Calculated properties

Q: What does GGA-PBEsol give for the (110) surface of HfTi2AlN (space group Cmcm) (11.9 Å film)?
A: The density of states within about 0.2 eV of the Fermi level is 0.831 states/eV per atom.

Q: What does r2SCAN meta-GGA give for BeP$_2$ (space group No. 15)?
A: The theoretical widest gap near the Fermi level is 1.094 eV and the theoretical gap between filled and empty levels is 1.094 eV.

Q: What does rev-vdW-DF2 give for As replacing Ta (site 2 of 2) in 6R-TaS$_2$ (1 out of 8)?
A: The substitution energy is 4.4 eV.

Q: What does EAM (force field) give for Zr6AuAg (space group I4/mmm)?
A: The shear modulus (Hill average) is 26.78 GPa, the Young's modulus (Hill average) is 73.81 GPa, the elastic constant C11 is 118.7 GPa, the elastic constant C12 is 88.84 GPa, the elastic constant C13 is 94.92 GPa and the elastic constant C33 is 115.3 GPa.

Q: What does r2SCAN meta-GGA give for Bi$_2$CdSr$_2$ (space group No. 36)?
A: The hole mass (harmonic mean over directions) is 0.706 m_e.

Q: What does GGA-PBEsol give for Nb5Mo (space group C2/m)?
A: The volume is 17 Å³/atom.

Q: What does r2SCAN meta-GGA give for CdPd$_2$Ti (space group No. 123)?
A: The volume is 16 Å³/atom.

Task: estimate the rVV10 result for Br replacing Te in Hf$_3$S$_3$Se$_2$Te (space group No. 156) (1 out of 4).
Answer: density of states within about 0.4 eV of the Fermi level 0.262 states/eV per atom

Q: What does GGA-PBEsol give for Li replacing Pd (next to 7 In, 6 Pd and 1 Zn) in In$_5$ZnPd$_6$ (space group No. 12) (1 out of 12)?
A: The density of states within about 0.4 eV of the Fermi level is 0.327 states/eV per atom.

Q: What does r2SCAN+rVV10+SOC give for Cu substituting for Ag in AgHg2TlS4 (space group I-42m) (1 in 4)?
A: The theoretical gap between filled and empty levels is 0.027 eV.

Q: What does r2SCAN+SOC give for a neutral Zr vacancy (next to 1 S, 4 Se and 1 Te) in a sheet of Zr$_3$S$_2$Se$_3$Te (27 atoms per supercell, pure elements as reference) (remark: doubtful: it includes the strain energy of another functional's geometry)?
A: The formation energy is 5.7 eV.

Q: What does GGA-PBEsol give for a neutral P-on-Sb antisite defect (site 1 of 2) in Ga$_2$In$_3$P$_2$Sb$_3$ (space group No. 5) (30 atoms per supercell, pure elements as reference)?
A: The formation energy is -0.2 eV.

Task: estimate the SevenNet-0 (machine-learned potential) result for InAgCa$_2$ (space group No. 51).
Answer: shear modulus (Hill average) 11.58 GPa, Young's modulus (Hill average) 31.49 GPa, Poisson's ratio (Hill average) 0.360, longitudinal speed of sound in a polycrystal 3.394 km/s, transverse speed of sound in a polycrystal 1.588 km/s and elastic Debye temperature 176.6 K

Q: What does GGA-PBEsol give for the ordered Mg$_{0.5}$Zn$_{0.5}$Hf$_2$(101) surface (space group No. 123) (film thickness 12.2 Å)?
A: The surface energy is 1.9 J/m2.

Q: What does GGA-PBEsol give for the Al$_3$AgNiPt(11-20) surface (space group No. 156) (film thickness 5.8 Å)?
A: The density of states within about 0.2 eV of the Fermi level is 0.420 states/eV per atom.

Q: What does GGA-PBEsol give for the GaRhSr$_2$(11-20) surface (space group No. 160) (film thickness 8.6 Å) (remark: doubtful)?
A: The density of states within about 0.2 eV of the Fermi level is 0.597 states/eV per atom.

Task: estimate the GGA-PBEsol result for Hf replacing vanadium in MoVNb$_2$ (space group No. 216) (1 out of 8).
Answer: substitution energy 0.4 eV

Q: What does HSE06 hybrid DFT give for the CdK$_2$Cs$_2$P$_2$(11-20) surface (space group No. 166) (film thickness 14.4 Å)?
A: The theoretical band gap is 1.0 eV.

Q: What does MACE-MPA-0 (machine-learned potential) give for Au$_3$Te$_6$BrCl$_2$ (space group No. 1) (remark: doubtful: it includes the strain energy of another functional's geometry)?
A: The formation energy is -0.3 eV/atom.

Q: What does vdW-DF3-opt2 give for the GaMo$_2$B(11-20) surface (space group No. 194) (film thickness 7.7 Å)?
A: The work function is 4.4 eV.

Task: estimate the GGA-PBEsol result for Fe replacing Zn in ZnSc$_4$N$_3$ (space group No. 194) (dopant: Fe, 25%).
Answer: density of states within about 0.4 eV of the Fermi level 0.430 states/eV per atom and largest spin moment on one atom 2.309 μB

Q: What does GGA-PBEsol give for the Ag$_2$Pd(001) surface (space group No. 139) (film thickness 17.8 Å) (remark: doubtful)?
A: The work function is 4.5 eV.

Task: estimate the mBEEF result for Cl replacing O in LaNa$_2$O$_6$I (space group No. 148) (1 out of 18) (remark: doubtful).
Answer: theoretical widest gap near the Fermi level 1.212 eV

Task: estimate the r2SCAN meta-GGA result for the AlAuS$_2$(101) surface (space group No. 84) (film thickness 16.7 Å).
Answer: electron affinity 3.6 eV